Calculated properties

HSE06 run on monoclinic V3Sr2O9 in #9 finished: electronic part of the relative permittivity (εel) = 3.86, n = 1.96, birefringence Δn = 0.043, normal-incidence reflectance below the band gap = 0.106, electronic part of the polarisability (αel) = 21.6 Å³ per formula unit
HSE06 run on orthorhombic TiNiZnO4 in #74 finished: electronic part of the relative permittivity (εel) = 4.58, n = 2.14, birefringence Δn = 0.152, normal-incidence reflectance below the band gap = 0.132, electronic part of the polarisability (αel) = 9.64 Å³ per formula unit
r²SCAN run on BaY2F8 in C2/m finished: electronic part of the relative permittivity (εel) = 2.45, ε_ionic = 7.58, n = 1.57, birefringence Δn = 0.027, normal-incidence reflectance below the band gap = 0.049, electronic part of the polarisability (αel) = 12.0 Å³ per formula unit; vs observed: refractive index 1.51 (monoclinic, at 1000 nm, average over directions)
HSE06 run on hexagonal Ga2P3O9F3 in #176 finished: electronic part of the relative permittivity (εel) = 2.37, n = 1.54, birefringence Δn = 0.035, normal-incidence reflectance below the band gap = 0.045, electronic part of the polarisability (αel) = 16.0 Å³ per formula unit
HSE06 run on rhombohedral WSc6O12 in #148 finished: electronic part of the relative permittivity (εel) = 4.40, n = 2.10, birefringence Δn = 0.044, normal-incidence reflectance below the band gap = 0.126, electronic part of the polarisability (αel) = 27.3 Å³ per formula unit
r²SCAN run on AgZn2GaS4 in I-42m finished: electronic part of the relative permittivity (εel) = 5.85, ε_ionic = 3.00, n = 2.42, birefringence Δn = 0.019, normal-incidence reflectance below the band gap = 0.172, electronic part of the polarisability (αel) = 24.2 Å³ per formula unit
r2SCAN and HSE06 run on Cu2ZrF8 in I222 finished: electronic part of the relative permittivity (εel) = 2.41, ε_ionic = 4.83, n = 1.55, birefringence Δn = 0.065, normal-incidence reflectance below the band gap = 0.047, electronic part of the polarisability (αel) = 10.6 Å³ per formula unit
r2SCAN and r2SCAN+rVV10 run on cubic TaAg3Te4 in #215 finished: electronic part of the relative permittivity (εel) = 6.73, ε_ionic = 0.50, n = 2.59, birefringence Δn = 0.000, normal-incidence reflectance below the band gap = 0.197, electronic part of the polarisability (αel) = 40.2 Å³ per formula unit
HSE06 run on hexagonal K2Pb3C3O9F2 in #194 finished: electronic part of the relative permittivity (εel) = 3.24, n = 1.80, birefringence Δn = 0.210, normal-incidence reflectance below the band gap = 0.082, electronic part of the polarisability (αel) = 28.2 Å³ per formula unit
HSE06 run on tetragonal ScKRb2F6 finished: electronic part of the relative permittivity (εel) = 2.00, n = 1.42, birefringence Δn = 0.006, normal-incidence reflectance below the band gap = 0.030, electronic part of the polarisability (αel) = 10.9 Å³ per formula unit
r²SCAN run on tetragonal Cu2SrO4 in #88 finished: electronic part of the relative permittivity (εel) = 7.87, ε_ionic = 3.42, n = 2.81, birefringence Δn = 0.785, normal-incidence reflectance below the band gap = 0.225, electronic part of the polarisability (αel) = 13.9 Å³ per formula unit
r2SCAN and r2SCAN+rVV10 run on Mo3Se4S2 in P3m1 finished: electronic part of the relative permittivity (εel) = 12.0, ε_ionic = 0.23, n = 3.46, birefringence Δn = 1.531, normal-incidence reflectance below the band gap = 0.305, electronic part of the polarisability (αel) = 34.4 Å³ per formula unit
HSE06 run on rhombohedral CaRb4Br6 in #167 finished: electronic part of the relative permittivity (εel) = 2.62, n = 1.62, birefringence Δn = 0.002, normal-incidence reflectance below the band gap = 0.056, electronic part of the polarisability (αel) = 33.7 Å³ per formula unit
r2SCAN and r2SCAN+rVV10 run on cinnabar-type HgSe finished: electronic part of the relative permittivity (εel) = 10.1, ε_ionic = 12.9, n = 3.18, birefringence Δn = 0.382, normal-incidence reflectance below the band gap = 0.272, electronic part of the polarisability (αel) = 9.38 Å³ per formula unit; vs observed: HgSe (F-43m): refractive index 3.46 (at 589 nm); HgSe (cubic, F-43m): electronic permittivity 11
r2SCAN+rVV10 and HSE06 run on monoclinic C6H8CoO4 in #15 finished: electronic part of the relative permittivity (εel) = 2.59, ε_ionic = 2.11, n = 1.61, birefringence Δn = 0.075, normal-incidence reflectance below the band gap = 0.054, electronic part of the polarisability (αel) = 13.9 Å³ per formula unit
HSE06 run on triclinic Ti2O(PO4)2·2H2O in #2 finished: electronic part of the relative permittivity (εel) = 3.12, n = 1.77, birefringence Δn = 0.052, normal-incidence reflectance below the band gap = 0.077, electronic part of the polarisability (αel) = 20.8 Å³ per formula unit
r²SCAN run on monoclinic Ag3InAs2O8 in #12 (remark: has imaginary modes) finished: electronic part of the relative permittivity (εel) = 4.15, n = 2.04, birefringence Δn = 0.055, normal-incidence reflectance below the band gap = 0.117, electronic part of the polarisability (αel) = 23.0 Å³ per formula unit, highest LO frequency of the IR-active modes = 874 1/cm
HSE06 run on tetragonal AgSb2F11 in #140 finished: electronic part of the relative permittivity (εel) = 2.10, n = 1.45, birefringence Δn = 0.019, normal-incidence reflectance below the band gap = 0.034, electronic part of the polarisability (αel) = 14.0 Å³ per formula unit
r2SCAN and r2SCAN+rVV10 run on tetragonal SnSr4Se5 in #79 finished: electronic part of the relative permittivity (εel) = 6.06, ε_ionic = 12.6, n = 2.46, birefringence Δn = 0.122, normal-incidence reflectance below the band gap = 0.178, electronic part of the polarisability (αel) = 45.0 Å³ per formula unit
r²SCAN run on Sr2Zn3(PO4)2(TeO3)2 in P21/c (remark: has imaginary modes) finished: electronic part of the relative permittivity (εel) = 3.33, n = 1.82, birefringence Δn = 0.114, normal-incidence reflectance below the band gap = 0.085, electronic part of the polarisability (αel) = 32.7 Å³ per formula unit, highest LO frequency of the IR-active modes = 1127 1/cm
r²SCAN run on RbHSO4 in P21/c finished: electronic part of the relative permittivity (εel) = 2.21, ε_ionic = 3.27, n = 1.49, birefringence Δn = 0.049, normal-incidence reflectance below the band gap = 0.038, electronic part of the polarisability (αel) = 7.06 Å³ per formula unit; vs observed: refractive index 1.473 (at 589 nm, only one index listed)
HSE06 run on SrNiSi2O6 in C2/c finished: electronic part of the relative permittivity (εel) = 3.05, n = 1.75, birefringence Δn = 0.041, normal-incidence reflectance below the band gap = 0.074, electronic part of the polarisability (αel) = 11.1 Å³ per formula unit
HSE06 run on tetragonal MnCa2O4 in #142 finished: electronic part of the relative permittivity (εel) = 4.91, n = 2.22, birefringence Δn = 0.046, normal-incidence reflectance below the band gap = 0.143, electronic part of the polarisability (αel) = 10.9 Å³ per formula unit
HSE06 run on monoclinic WNbO5 in #15 finished: electronic part of the relative permittivity (εel) = 6.03, n = 2.46, birefringence Δn = 0.366, normal-incidence reflectance below the band gap = 0.177, electronic part of the polarisability (αel) = 12.8 Å³ per formula unit